DFT results

- the aqueous cleavage of the Si-N bond of Si(NH2)(OH)2-NH2 (a cluster model of silicon nitride) by water, 3 further explicit waters, in pure water, associative path: DLPNO-CCSD(T)/CBS//B3LYP-D4 plus ωB97M-V/SMD solvation (remark: this method missed its lab check; the change with temperature is unreliable; ωB97M-V's Si-N barriers are far below those from measured etch rates) per-bond log10 TST rate (rate in s⁻¹) in water alone at T = 80 °C 1.8, per-bond log10 TST rate (rate in s⁻¹) in water alone at T = 160 °C 2.2
- aqueous Si(OSiH3)2Cl-OSiH3 + HF + H3O⁺ reaction (Si–O cleavage, SiO2 cluster model), 3 further explicit waters, etchant at 1 mol/L, its parts already together, associative path: PBE0-D3(BJ)/SMD//B3LYP-D4 (remark: this method missed its lab check; the change with temperature is unreliable) log10 k (Eyring, per bond, k in s⁻¹, 80 °C, 1 M preassociated etchant) -0.3
- Si–Si bond rupture in aqueous medium with F⁻ as the etching species (silicon represented by the cluster SiH2(SiH3)–SiH3), 1 further explicit water, etchant at 1 mol/L, associative path: r2SCAN-D4/SMD//B3LYP-D4 (remark: this method missed its lab check; the change with temperature is unreliable; rough, as its top isn't a saddle; with so few waters the separated reactants lie too high, so the etchant seems too reactive) decadic logarithm of the Eyring–Polanyi rate per bond in s⁻¹ at 80 °C with etchant at 1 mol dm⁻³ 2.3
- the aqueous cleavage of the Si-O bond of Si(OH)3-OH by water, 3 further explicit waters, in pure water, associative path: ωB97M-V/C-PCM//B3LYP-D4 (remark: this method missed its lab check; the change with temperature is unreliable) per-bond log10 TST rate (rate in s⁻¹) in water alone at T = 80 °C -3.3, per-bond log10 TST rate (rate in s⁻¹) in water alone at T = 160 °C -2.1
- aqueous-phase F⁻ attack that cleaves the Si–N bond of the SiN_x model cluster Si(NH2)3-NH2, 3 further explicit waters, etchant at 1 mol/L, associative path: DLPNO-CCSD(T)/CBS//B3LYP-D4 plus ωB97M-V/SMD solvation (remark: this method missed its lab check; the change with temperature is unreliable; ωB97M-V's Si-N barriers are far below those from measured etch rates) decadic logarithm of the Eyring–Polanyi rate per bond in s⁻¹ at 80 °C with etchant at 1 mol dm⁻³ -0.8
- hydrolytic Si–N scission by liquid H2O in a Si(NHSiH3)(NH2)2-NH2 cluster representing silicon nitride, 3 further explicit waters, in pure water, associative path: LC-ωPBE-D3(BJ)/SMD//B3LYP-D4 (remark: this method missed its lab check; the change with temperature is unreliable; ωB97M-V's Si-N barriers are far below those from measured etch rates) per-bond log10 TST rate (rate in s⁻¹) in water alone at T = 80 °C 0.4, per-bond log10 TST rate (rate in s⁻¹) in water alone at T = 160 °C 1.2
- the aqueous cleavage of the Ge-S bond of Ge(OH)3-SGeH3 (a cluster model of sulfur-passivated germanium) by H3PO4, 3 further explicit waters, etchant at 1 mol/L, associative path: ωB97M-V/C-PCM//B3LYP-D4 (remark: this method missed its lab check; the change with temperature is unreliable) decadic logarithm of the Eyring–Polanyi rate per bond in s⁻¹ at 80 °C with etchant at 1 mol dm⁻³ -1.5, decadic logarithm of the Eyring–Polanyi rate per bond in s⁻¹ at 160 °C with etchant at 1 mol dm⁻³ -1.0
- aqueous oxidation of the Ge-Ge bond of Ge(GeH3)(SiH3)(OH)-GeH3 (a cluster model of SiGe) by peracetic acid, 3 further explicit waters, etchant at 1 mol/L, one-step oxidation: ωB97M-V/C-PCM//B3LYP-D4 (remark: this method missed its lab check; the change with temperature is unreliable; B3LYP-D4 and ωB97M-V disagree, so the saddle may be misplaced; probably too high, as this functional overestimates saddles with a long O-O bond; ωB97M-V's barriers for Ge and SiGe are far above those from measured etch rates) decadic logarithm of the Eyring–Polanyi rate per bond in s⁻¹ at 80 °C with etchant at 1 mol dm⁻³ -8.6
- the aqueous cleavage of the Si-O bond of Si(OSiH3)F2-OSiH3 (a cluster model of SiO2) by HF, 2 further explicit waters, etchant at 1 mol/L, associative path: r2SCAN-D4/SMD//B3LYP-D4 (remark: this method missed its lab check; the change with temperature is unreliable; rough, as its top isn't a saddle) decadic logarithm of the Eyring–Polanyi rate per bond in s⁻¹ at 80 °C with etchant at 1 mol dm⁻³ 6.0
- oxidative attack of HO2⁻ on the Ge–H bond of the germanium model cluster Ge(GeH3)F2-H in water, 3 further explicit waters, etchant at 1 mol/L, multistep oxidation: PBE0-D3(BJ)/SMD//B3LYP-D4 (remark: this method missed its lab check; the change with temperature is unreliable; ωB97M-V's barriers for Ge and SiGe are far above those from measured etch rates) decadic logarithm of the Eyring–Polanyi rate per bond in s⁻¹ at 80 °C with etchant at 1 mol dm⁻³ -2.4
- reaction [B(OH)3–F]⁻(aq) + H2O (B–F bond scission), 3 further explicit waters, in pure water, dissociative path: r2SCAN-D4/SMD//B3LYP-D4 (remark: this method missed its lab check; the change with temperature is unreliable) per-bond log10 TST rate (rate in s⁻¹) in water alone at T = 80 °C 7.1, per-bond log10 TST rate (rate in s⁻¹) in water alone at T = 160 °C 6.6
- Si–N bond-breaking reaction of Si(NH2)3-NH2 (a cluster representing silicon nitride) with F⁻ and NH4⁺ in water, 3 further explicit waters, etchant at 1 mol/L, its parts already together, associative path: ωB97M-V/C-PCM//B3LYP-D4 (remark: this method missed its lab check; the change with temperature is unreliable; ωB97M-V's Si-N barriers are far below those from measured etch rates) log10 k (Eyring, per bond, k in s⁻¹, 80 °C, 1 M preassociated etchant) 4.6
- Si(OSiH3)2(OH)–OSiH3 + H2O (aqueous Si–O cleavage, SiO2 cluster model), 3 further explicit waters, in pure water, associative path: LC-ωPBE-D3(BJ)/SMD//B3LYP-D4 (remark: this method missed its lab check; the change with temperature is unreliable) per-bond log10 TST rate (rate in s⁻¹) in water alone at T = 80 °C -0.9, per-bond log10 TST rate (rate in s⁻¹) in water alone at T = 160 °C -0.3
- acid-hydrolytic rupture of the Si–N linkage of Si(NH2)2F-NHSiH3 (a molecular model of silicon nitride) by H3O⁺ in aqueous media, 1 further explicit water, etchant at 1 mol/L, associative path: PBE0-D3(BJ)/SMD//B3LYP-D4 (remark: this method missed its lab check; the change with temperature is unreliable; probably overstates the barrier, as another protonated group would leave first; with so few waters the separated reactants lie too high, so the etchant seems too reactive; ωB97M-V's Si-N barriers are far below those from measured etch rates) decadic logarithm of the Eyring–Polanyi rate per bond in s⁻¹ at 80 °C with etchant at 1 mol dm⁻³ 2.0, decadic logarithm of the Eyring–Polanyi rate per bond in s⁻¹ at 160 °C with etchant at 1 mol dm⁻³ 3.8
- aqueous Si-O scission with OH⁻ as the etching species (Si(OH)2F-OSiH3 cluster for SiO2), 3 further explicit waters, etchant at 1 mol/L, associative path: r2SCAN-D4/SMD//B3LYP-D4 (remark: this method missed its lab check; the change with temperature is unreliable) decadic logarithm of the Eyring–Polanyi rate per bond in s⁻¹ at 80 °C with etchant at 1 mol dm⁻³ 4.9
- aqueous cleavage of the Si-O bond of Si(CH3)-O at a corner of the cage Si4O6, whose other corners bear H (a cluster model of a low-k organosilicate) by HF with H3O⁺, 3 further explicit waters, etchant at 1 mol/L, its parts already together, associative path: ωB97M-V/C-PCM//B3LYP-D4 (remark: this method missed its lab check; the change with temperature is unreliable) log10 k (Eyring, per bond, k in s⁻¹, 80 °C, 1 M preassociated etchant) -2.5
- aqueous HF + H3O⁺ etch step on an oxidized Hf nitride surface (cluster Hf(OH)3-NHHf(OH)3, Hf-N bond broken), 3 further explicit waters, etchant at 1 mol/L, its parts already together, a path on which the metal first binds the new group: PBE0-D3(BJ)/SMD//B3LYP-D4 (remark: this method missed its lab check; the change with temperature is unreliable; rough, as its top isn't a saddle; the metal has fewer neighbors than in many solids, so may react far more easily than its film; the metal may hold too few waters; ωB97M-V's barriers on metals are below measured ones; forms with a further bridge, which can be much lower, were left out) log10 k (Eyring, per bond, k in s⁻¹, 80 °C, 1 M preassociated etchant) 3.8
- aqueous-phase F⁻ attack that cleaves the Si–N bond of the SiN_x model cluster SiH(OH)2-NHSiH3, 3 further explicit waters, etchant at 1 mol/L, associative path: ωB97M-V/C-PCM//B3LYP-D4 (remark: this method missed its lab check; the change with temperature is unreliable; ωB97M-V's Si-N barriers are far below those from measured etch rates) decadic logarithm of the Eyring–Polanyi rate per bond in s⁻¹ at 80 °C with etchant at 1 mol dm⁻³ 2.3
- breaking of the silicon–silicon bond in Si(SiH3)(OH)2-SiH3 (a molecular model of silicon) by HF together with HCl in water, 3 further explicit waters, etchant at 1 mol/L, its parts already together, associative path: r2SCAN-D4/SMD//B3LYP-D4 (remark: this method missed its lab check; the change with temperature is unreliable) log10 k (Eyring, per bond, k in s⁻¹, 80 °C, 1 M preassociated etchant) -1.6
- the aqueous cleavage of the Ge-O bond of GeH2(GeH3)-OH (a cluster model of germanium) by HCl, 3 further explicit waters, etchant at 1 mol/L, its parts already together, associative path: r2SCAN-D4/SMD//B3LYP-D4 (remark: this method missed its lab check; the change with temperature is unreliable) log10 k (Eyring, per bond, k in s⁻¹, 80 °C, 1 M preassociated etchant) 7.9
- aqueous cleavage of the Si-H bond of Si-H at a corner of a ten-atom cage cut from silicon and capped with H, as on a (111) face (a cluster model of silicon) by OH⁻, 3 further explicit waters, etchant at 1 mol/L, associative path: ωB97M-V/C-PCM//B3LYP-D4 (remark: this method missed its lab check; the change with temperature is unreliable) decadic logarithm of the Eyring–Polanyi rate per bond in s⁻¹ at 80 °C with etchant at 1 mol dm⁻³ -2.2
- acid hydrolysis of the Ge–O bond in the GeO2 cluster model GeCl(OH)2-OGeH3 by aqueous H3O⁺, 3 further explicit waters, etchant at 1 mol/L, associative path: ωB97M-V/C-PCM//B3LYP-D4 (remark: this method missed its lab check; the change with temperature is unreliable) decadic logarithm of the Eyring–Polanyi rate per bond in s⁻¹ at 80 °C with etchant at 1 mol dm⁻³ 2.3, decadic logarithm of the Eyring–Polanyi rate per bond in s⁻¹ at 160 °C with etchant at 1 mol dm⁻³ 2.3
- aqueous cleavage of the Si-F bond of Si(OSiH3)(OH)2-F (a cluster model of fluorinated SiO2) by OH⁻, 3 further explicit waters, etchant at 1 mol/L, associative path: r2SCAN-D4/SMD//B3LYP-D4 (remark: this method missed its lab check; the change with temperature is unreliable) decadic logarithm of the Eyring–Polanyi rate per bond in s⁻¹ at 80 °C with etchant at 1 mol dm⁻³ 5.6
- aqueous-phase oxidation of GeH(SiH3)2-SiH3 (a cluster representing SiGe) at the Ge-Si bond by the HO2⁻ ion, 3 further explicit waters, etchant at 1 mol/L, multistep oxidation: r2SCAN-D4/SMD//B3LYP-D4 (remark: this method missed its lab check; the change with temperature is unreliable; ωB97M-V's barriers for Ge and SiGe are far above those from measured etch rates) decadic logarithm of the Eyring–Polanyi rate per bond in s⁻¹ at 80 °C with etchant at 1 mol dm⁻³ 6.1
- the aqueous cleavage of the Si-O bond of SiF3-OSiH3 (a cluster model of SiO2) by HF2⁻ with NH4⁺, 3 further explicit waters, etchant at 1 mol/L, its parts already together, associative path: LC-ωPBE-D3(BJ)/SMD//B3LYP-D4 (remark: this method missed its lab check; the change with temperature is unreliable) log10 k (Eyring, per bond, k in s⁻¹, 80 °C, 1 M preassociated etchant) 7.2
- NH2O⁻-induced Ge–Ge cleavage of Ge(GeH3)(OH)2-GeH3 in water (cluster model for Ge), 3 further explicit waters, etchant at 1 mol/L, associative path: ωB97M-V/C-PCM//B3LYP-D4 (remark: this method missed its lab check; the change with temperature is unreliable; ωB97M-V's barriers for Ge and SiGe are far above those from measured etch rates) decadic logarithm of the Eyring–Polanyi rate per bond in s⁻¹ at 80 °C with etchant at 1 mol dm⁻³ 2.9
- Si-O scission by OH⁻ (aqueous, HSQ cluster model SiH3-OSiH3), 3 further explicit waters, etchant at 1 mol/L, associative path: ωB97M-V/C-PCM//B3LYP-D4 (remark: this method missed its lab check; the change with temperature is unreliable; rough, as its top isn't a saddle) decadic logarithm of the Eyring–Polanyi rate per bond in s⁻¹ at 80 °C with etchant at 1 mol dm⁻³ 5.3
- acid hydrolysis of the Si–O bond in the low-k organosilicate cluster model Si(CH3)(OH)2-OSi(OH)3 by aqueous H3O⁺, 3 further explicit waters, etchant at 1 mol/L, associative path: LC-ωPBE-D3(BJ)/SMD//B3LYP-D4 (remark: this method missed its lab check; the change with temperature is unreliable; probably too high, as the hydronium must stay beside the bond) decadic logarithm of the Eyring–Polanyi rate per bond in s⁻¹ at 80 °C with etchant at 1 mol dm⁻³ -4.0, decadic logarithm of the Eyring–Polanyi rate per bond in s⁻¹ at 160 °C with etchant at 1 mol dm⁻³ -2.8
- Si-O bond-breaking reaction of the SiON model cluster Si(NH2)(OH)2-OSiH3 by acid hydrolysis with H3O⁺ as the aqueous etchant, 3 further explicit waters, etchant at 1 mol/L, associative path: r2SCAN-D4/SMD//B3LYP-D4 (remark: this method missed its lab check; the change with temperature is unreliable; probably overstates the barrier, as another protonated group would leave first) decadic logarithm of the Eyring–Polanyi rate per bond in s⁻¹ at 80 °C with etchant at 1 mol dm⁻³ 8.0, decadic logarithm of the Eyring–Polanyi rate per bond in s⁻¹ at 160 °C with etchant at 1 mol dm⁻³ 7.0
- reaction of the F⁻ ion with Si(SiH3)(OH)2-H (a cluster model of Si) in water that breaks the Si-H bond, 3 further explicit waters, etchant at 1 mol/L, associative path: ωB97M-V/C-PCM//B3LYP-D4 (remark: this method missed its lab check; the change with temperature is unreliable) decadic logarithm of the Eyring–Polanyi rate per bond in s⁻¹ at 80 °C with etchant at 1 mol dm⁻³ 2.6
- Si-Si bond oxidation by H2O2 in water (silicon cluster model Si(SiH3)2(OH)-SiH3), 1 further explicit water, etchant at 1 mol/L, multistep oxidation: LC-ωPBE-D3(BJ)/SMD//B3LYP-D4 (remark: this method missed its lab check; the change with temperature is unreliable) decadic logarithm of the Eyring–Polanyi rate per bond in s⁻¹ at 80 °C with etchant at 1 mol dm⁻³ -9.8
- acid hydrolysis of the Al–Sb bond in the AlSb cluster model Al(OH)2(H2O)-SbH2 by aqueous H3O⁺, 3 further explicit waters, etchant at 1 mol/L, hydrolysis: PBE0-D3(BJ)/SMD//B3LYP-D4 (remark: this method missed its lab check; the change with temperature is unreliable; the metal has fewer neighbors than in many solids, so may react far more easily than its film; the metal may hold too few waters; ωB97M-V's barriers on metals are below measured ones) decadic logarithm of the Eyring–Polanyi rate per bond in s⁻¹ at 80 °C with etchant at 1 mol dm⁻³ 6.5, decadic logarithm of the Eyring–Polanyi rate per bond in s⁻¹ at 160 °C with etchant at 1 mol dm⁻³ 6.5